Q: What does PBEsol give for the orthorhombic Zn₃S₂Se (110) surface (space group Cmc2₁) (3.8 Å film)?
A: The calculated band gap is 3.05 eV.